DFT results

Ta2Te3Se, sheet by r2SCAN => near-Fermi-level density of states (DOS, window half-width ≈ 0.2 eV) 0.631 states/eV per atom
NiCo3Si8 in R-3m, at 7.5 GPa by PBE => near-Fermi-level density of states (DOS, window half-width ≈ 0.4 eV) 0.258 states/eV per atom
K4PtNiH4 in P4/mmm, -3% uniaxial strain along [110] by AM05 (remark: doubtful: the gap is so narrow that the bands may be crossed or inverted) => computed lowest direct bandgap 0.111 eV
ordered Sn0.5Ge0.5 in F-43m by LAK => near-Fermi-level density of states (DOS, window half-width ≈ 0.2 eV) 0.008 states/eV per atom
ScTiO3 in R-3c, on the lattice of ScYO3 by PBE => magnetic moment per atom 0.20 μ_B/atom
calcium digermanide (CaGe2) in P-3m1 by LDA => computed energy band gap 0.00 eV
ordered Ge0.75Si0.25O2 in Cmmm by LDA => directional harmonic mean hole mass ⟨1/m_h*⟩⁻¹ 1.319 m₀
InAlO3 in R32 by HSEsol => computed energy band gap 4.14 eV